Compound & Symmetry & Method & Result \\
\hline
OsTc$_2$C & P-3m1, No. 164 & DFT (r2SCAN) & G 235 GPa; elastic modulus 585 GPa \\
Ga2AlTe3 & Cm & r²SCAN+rVV10 & density 4.92 g cm⁻³; cohesive energy 3.31 eV atom⁻¹ \\
SrLu2O2F4 & P-3m1 & hybrid DFT (HSE06) & formation energy per atom -3.96 eV atom⁻¹ \\
CrLuO$_4$ & I4$_1$/amd, No. 141 & hybrid DFT (HSE06) & E$_g$ (HSE06) 1.89 eV \\